Calculated properties

Compound, System, Method, Remark, Result
"TiO2 (anatase, 16 f.u.) with In on 1 of the Ti sites and F on 1 of the O sites", "lowest arrangement found, stress-free, space group Pmm2, the ideal anatase cell's axes a ≤ b, single domain at 0 K and fixed strain", GGA-PBEsol, "the same calculation in r2SCAN+rVV10 missed its lab check; the cell is polar, so this may be a frozen ferroelectric's response", "large-signal εr (E ∥ b, ±1 MV/cm) 80.4; b-axis polarization induced by an electric field of 1 MV/cm 7.03 μC cm⁻²; stored energy density U under an electric field of 1 MV/cm along b 3.02 J/cm³"
perovskite-phase BaZrO3 with 2 neodymium substituted for barium and 1 barium vacancy for every 8 formula units, "lowest arrangement found, stress-free, space group Pmm2, pseudocubic axes a ≤ b ≤ c, single domain at 0 K and fixed strain", LDA, "not checked against measurements; the cell is polar, so this may be a frozen ferroelectric's response", εr along c between E = −1 and +1 MV/cm 40.4; ΔPc at 1 MV/cm 3.49 μC cm⁻²; ESD at 1 MV/cm along c 1.74 J/cm³
Zn-substituted rocksalt MgO (4 Zn_Mg per 16-f.u. cell), "one quasi-random cell, stress-free, space group Fmm2, pseudocubic axes a ≤ b ≤ c, single domain at 0 K and fixed strain", GGA-PBEsol, "not checked against measurements; r2SCAN+rVV10 misses the rise in permittivity seen in real (Be,Mg)O films", εr along c between E = −1 and +1 MV/cm 12.8; ΔPc at 1 MV/cm 1.05 μC cm⁻²; ESD at 1 MV/cm along c 0.52 J/cm³
perovskite BaZrO3 with 2 In for Zr and 1 O vacancy in 8 formula units, "lowest arrangement found, stress-free, space group Pmm2, pseudocubic axes a ≤ b ≤ c, single domain at 0 K and fixed strain", LDA, "not checked against measurements; the cell is polar, so this may be a frozen ferroelectric's response", "large-signal εr (E ∥ b, ±1 MV/cm) 41.4; b-axis polarization induced by an electric field of 1 MV/cm 3.58 μC cm⁻²; stored energy density U under an electric field of 1 MV/cm along b 1.79 J/cm³"
CaTiO3-based perovskite alloy with 4 Na on the Ca sublattice and 4 Nb on the Ti sublattice per 8 formula units, "one quasi-random cell, stress-free, space group P1, pseudocubic axes a ≤ b ≤ c, single domain at 0 K and fixed strain", r2SCAN+rVV10 with PBEsol's Born charges and ε∞, "this method missed its lab check; the perovskite cell's tilts and polarity may come from its cation order; seems to include a switch that may be irreversible; the cell is polar, so this may be a frozen ferroelectric's response; r2SCAN+rVV10 overestimates undoped CaTiO3's permittivity", a-axis large-signal dielectric constant κ for a ±1 MV/cm field swing 180; P_ind at 1 MV/cm along the less polarizable of +a and −a 10.84 μC cm⁻²; energy storage density (ESD) at 1 MV/cm in the stiffer of the ±a directions 4.84 J/cm³
PbTiO3 in its perovskite form, "(111) film at -2% biaxial strain, space group P1, pseudocubic axes a ≤ b ≤ c, single domain at 0 K and fixed strain", GGA-PBEsol, "the same calculation in r2SCAN+rVV10 missed its lab check; functionals give different space groups; the field probably drives it into or near another form; the cell is polar, so this may be a frozen ferroelectric's response", through-thickness large-signal dielectric constant κ for a ±1 MV/cm field swing 108; induced OOP polarization at 1 MV/cm (dielectrically stiffer sense) 6.41 μC cm⁻²; stored energy density at an out-of-plane field of 1 MV/cm in the stiffer direction 2.93 J/cm³
SrHfO3 perovskite (1 W_Hf + 1 Sr vacancy per 8 f.u.), "lowest arrangement found, stress-free, space group P1, pseudocubic axes a ≤ b ≤ c, single domain at 0 K and fixed strain", GGA-PBEsol, "not checked against measurements; the cell is polar, so this may be a frozen ferroelectric's response", a-axis large-signal dielectric constant κ for a ±1 MV/cm field swing 43.7; P_ind at 1 MV/cm along the less polarizable of +a and −a 3.63 μC cm⁻²; energy storage density (ESD) at 1 MV/cm in the stiffer of the ±a directions 1.78 J/cm³; a-axis polarisation induced by a field of 1 MV/cm in the more polarisable sense 3.93 μC cm⁻²; a-axis stored energy density U at 1 MV/cm for the softer polarity 1.97 J/cm³
rutile TiO2 with 1 Pb for Ti and 2 F for O in 16 formula units, "lowest arrangement found, stress-free, space group C2, the ideal rutile cell's axes a ≤ b, single domain at 0 K and fixed strain", r2SCAN+rVV10 with PBEsol's Born charges and ε∞, "this method missed its lab check; the rutile cell can't hold a distortion that may lower it; the cell is polar, so this may be a frozen ferroelectric's response; undoped rutile TiO2 comes out much too soft", εr along c between E = −1 and +1 MV/cm 186; ΔPc at 1 MV/cm 16.37 μC cm⁻²; ESD at 1 MV/cm along c 7.25 J/cm³